First-principles data

Formula & Space group & System & Functional & Remark & Result \\
\hline
orthorhombic PtSi & Pnma & +2% uniaxial strain along [001], other dimensions held & MACE-MPA-0 (machine-learned potential) & without LO-TO splitting & highest phonon wavenumber at q = 0 (without LO–TO splitting) 358 1/cm \\
orthorhombic ZnMgNa$_{2}$B$_{2}$N$_{4}$ & C222 & - & AM05 & doubtful: it includes the strain energy of another functional's geometry & ΔH$_{mix}$ relative to NaMgBN$_{2}$ (I$\bar{4}$m2) and NaZnBN$_{2}$ (I$\bar{4}$m2) 0.353 meV per atom \\
orthorhombic NbTaN$_{2}$ & Pmc2$_{1}$ & - & DFT (PBEsol) & - & E$_{f}$ -0.90 eV/atom \\
tetragonal CuPtHf$_{4}$ & P4/mmm & - & SevenNet-0 (machine-learned potential) & - & average volume per atom 19.4 Å^3/atom \\
rhombohedral MgCaSe$_{2}$ & R$\bar{3}$m & - & DFT (r2SCAN) & - & single-crystal elastic constant C13 34.42 GPa; single-crystal elastic constant C33 109.5 GPa; single-crystal elastic constant C44 39.35 GPa; polycrystalline Poisson's ratio ν (Hill average) 0.238; polycrystalline longitudinal sound velocity 5.230 km/s; polycrystalline shear wave velocity 3.066 km/s \\
tetragonal Ga$_{2}$InPAs$_{2}$ & I$\bar{4}$m2 & - & hybrid DFT (HSE06) & - & m$_{e}$* 0.07 m_0 \\
monoclinic SnTi$_{2}$Ca$_{2}$SiO$_{10}$ & C2 & - & PET-OMAD-S (machine-learned potential) & without LO-TO splitting & highest phonon wavenumber at q = 0 (without LO–TO splitting) 901 1/cm \\
hexagonal Al$_{3}$CoLa$_{3}$Si$_{2}$ & P$\bar{6}$2m & - & hybrid DFT (HSE06) & without LO-TO splitting & highest phonon wavenumber at q = 0 (without LO–TO splitting) 291 1/cm \\
hexagonal GeSiC$_{2}$ & P$\bar{6}$m2 & - & r2SCANh & - & calculated E$_{g}$^dir 2.471 eV \\
tetragonal Al$_{3}$YN$_{4}$ & I$\bar{4}$2m & - & hybrid DFT (HSE06) & - & calculated band-gap energy 3.72 eV \\
rhombohedral WTi$_{2}$B$_{6}$ & R$\bar{3}$m & - & DFT (PBEsol) & - & single-crystal elastic constant C33 492.8 GPa; single-crystal elastic constant C44 258.4 GPa; polycrystalline Poisson's ratio ν (Hill average) 0.169; polycrystalline longitudinal sound velocity 9.140 km/s; polycrystalline shear wave velocity 5.766 km/s; elastic Debye temperature θ$_{D}$ 929.3 K \\
monoclinic BiLiRbCs & P2$_{1}$/m & - & DFT (r2SCAN) & - & calculated band-gap energy 0.94 eV \\
tetragonal CaBaF$_{2}$Br$_{2}$ & P4mm & - & MS1 & - & average volume per atom 23.1 Å^3/atom \\
tetragonal dimanganese boride (Mn$_{2}$B) & I4/mcm & at 8 gigapascals & DFT (PBEsol) & - & lowest zone-center optical phonon frequency (negative if imaginary) 253.4 1/cm \\
hexagonal Ga$_{2}$Co$_{3}$Sr & P6/mmm & - & DFT (PBEsol) & - & volumetric mass density 7.407 g/cm³; average nearest-neighbour interatomic distance 2.523 Å; a 5.274 Å; cell length c 3.759 Å; mean distance between the cobalt site and the 8 closest atoms 2.528 Å \\
hexagonal RhYP & P$\bar{6}$2m & - & PET-OMat-S (machine-learned potential) & without LO-TO splitting & highest phonon wavenumber at q = 0 (without LO–TO splitting) 316 1/cm \\